DFT results

r2SCAN+rVV10 gives Al₂SiO₅ [#58] a net magnetization of 0.0 μB/atom.
AMSET without the carriers' screening of phonons (r2SCAN's bands fitted to HSE06's, with spin-orbit coupling) predicts that Ag2CdGeS4 [Pmn21] (temperature: 600, bands: hse06, carriers: electrons, doping: 19) has an n-type carrier mobility at 600 K computed with AMSET of 80 cm² V⁻¹ s⁻¹, an electron mobility μe at 600 K along the second-highest-mobility axis (AMSET) of 80 cm² V⁻¹ s⁻¹, a relative contribution of polar optical phonons to electron scattering in the pure crystal at 600 K of 93 %, a Fröhlich scattering rate for electrons in the pristine material at 600 K of 95.2 per ps, an electron mobility at n = 10¹⁹ cm⁻³ and 600 K (AMSET) of 63 cm² V⁻¹ s⁻¹ and an electron conductivity σn at 600 K (10¹⁹ electrons/cm³, AMSET) of 101 S/cm.
HSE06 predicts that La₄Te₇ (lanthanum telluride) [#117] has a calculated band-gap energy of 0.0 eV.
r2SCAN predicts that ZnGaPS [#160] has a shear modulus of elasticity of 47 GPa and a Young's modulus E of 118 GPa.